First-principles data

Calculations on He trapped at a vacancy of Si in IrSi (Pnma) (He next to 6 Ir and 2 Si) with PBEsol on rescaled r2SCAN geometries (remark: not checked against measurements) yield a binding energy of interstitial helium to the vacancy excluding ZPE (positive for attraction) of 1.68 eV and a trapping energy of interstitial helium at the vacancy (positive if trapping is favourable, including r2SCAN zero-point energy) of 1.75 eV.
Calculations on the V_Co–He complex in cubic CoSi2 (Fm-3m) (He coordination: 8 Si + 5 Co) with r2SCAN+rVV10 on rescaled r2SCAN geometries (remark: not checked against measurements; a site further from the vacancy may bind it more) yield a binding energy of interstitial helium to the vacancy excluding ZPE (positive for attraction) of -0.04 eV and a trapping energy of interstitial helium at the vacancy (positive if trapping is favourable, including r2SCAN zero-point energy) of -0.04 eV.